Simulation summary

LaAu (space group Cmcm), (010) surface, d_slab = 22.7 Å; vdW-DF; electron work function 2.07 eV
FeB-type HfSi, (100) surface, d_slab = 3.4 Å; PBEsol; electron work function 3.26 eV
PtO (space group P42/mmc), (101) surface, 10.7 Å film; r2SCAN; electron work function 5.51 eV
PbSiGe2 (space group R3m), (11-20) surface, d_slab = 12.7 Å; LDA; electron work function 4.75 eV
LuNi2B2C (space group I4/mmm), (100) surface, 7.0 Å film; PBEsol; electron work function 4.03 eV
Co3Ni2Si10 (space group C2/m), (100) surface, d_slab = 10.9 Å; PBEsol; electron work function 4.98 eV
Ru2GeSi (space group P21), (100) surface, d_slab = 14.4 Å; PBEsol; electron work function 4.67 eV
L12 TiZn3 (space group Pm-3m), (111) surface, 8.9 Å film; RPBE; electron work function 3.22 eV
LaRhSi3 (space group I4mm), (100) surface, d_slab = 10.6 Å; PBE; electron work function 3.95 eV
HfTi2 (space group P-6m2), (11-20) surface, 7.0 Å film; PW91; electron work function 3.77 eV
Mo2CoS4 (space group C2/m), (100) surface, d_slab = 11.3 Å; PBE; electron work function 3.85 eV
NbWS4 (space group Cm), sheet, 2 layers; RPBE; electron work function 5.82 eV